formula	space group	system	method	theoretical E$_{g}$^dir [eV]	observed
zinc oxide (ZnO)	P4$_{2}$/mnm	(110) facet, 5.9 Å thin film	HSE06@PBE	3.248	bulk ZnO (P63mc): band gap = 3.2 eV (bulk)
In2Te2S	Cm	(010) surface, 6.4 Å film	DFT-PBE	1.311	-
(11$\bar{2}$0)-oriented wurtzite AlN surface	P6$_{3}$mc	7.8 Å thin film	HSE06@PBE	4.013	bulk AlN (2H, P63mc): band gap = 6.2 eV (direct)
tungsten molybdenum telluride (WMoTe$_{4}$)	C2/m	-	rev-vdW-DF2	0.985	-
LiBaGaP2	I-4m2	-	DFT-PBEsol	0.409	-
InGaS2	P63mc	sheet, 3 layers	rVV10	0.871	-
Mo2SSe3	P2/m	sheet, 2 layers	PBE+D3(BJ)	1.400	-
Sb$_{2}$S$_{3}$	Pnma	free-standing 2D crystal, 2 ML	DFT-HSE06	1.969	bulk Sb2S3 (Pnma): smallest direct gap = 1.72 eV (single crystal, optical absorption)